According to r2SCAN, CuMn₃Se₄ in P-43m has a ΔH_f of -0.7 eV atom⁻¹.
At the r2SCAN level, CaNb2O6 in Pbcn shows a ΔH_f of -3.1 eV atom⁻¹. Experiment gives CaNb2O6 (Pbcn) a formation enthalpy of -2675.2 kJ/mol, or -3.0807 eV/atom (298 K).
According to r2SCAN, AgAuSb₂Te₄ in C2/c has a ΔH_f of -0.1 eV atom⁻¹.
At the r2SCAN level, BaMg2Ag4 in I4/mmm shows a ΔH_f of -0.2 eV atom⁻¹.
According to r2SCAN, Cs₃In₅Pt₃ in P-6m2 has a ΔH_f of -0.4 eV atom⁻¹.
According to r2SCAN, B₂Os in P6₃/mmc has a ΔH_f of -0.2 eV atom⁻¹.
At the r2SCAN level, Co₂HfSi₂W in P-4m2 shows a ΔH_f of -0.5 eV atom⁻¹.
At the LDA level, PbSb in P63/mmc shows a ΔH_f of 0.1 eV atom⁻¹.
At the r2SCAN level, As₂Ca₃Li₂Mg₃NaSbTe₃ in P4/nmm shows a ΔH_f of -1.2 eV atom⁻¹.
At the r2SCAN level, Li2BC in R3m shows a ΔH_f of -0.3 eV atom⁻¹.
According to r2SCAN, FeMnNi₆ in P4/mmm has a ΔH_f of -0.2 eV atom⁻¹.
At the r2SCAN level, Al₄C₈Hf₅Na in R-3m shows a ΔH_f of -0.7 eV atom⁻¹.
At the r²SCAN+rVV10 level, Cd₃Hg₃K₂Po₄Te₃ in P3 shows a ΔH_f of -0.4 eV atom⁻¹.
According to r2SCAN, Al₂GaI₅S in P-1 has a ΔH_f of -0.8 eV atom⁻¹.
According to r2SCAN, Cu₂O₃Si in Cmc2₁ has a ΔH_f of -1.6 eV atom⁻¹.
According to r²SCAN+U, CuNa₂O₄Ti in P-1 has a ΔH_f of -2.2 eV atom⁻¹.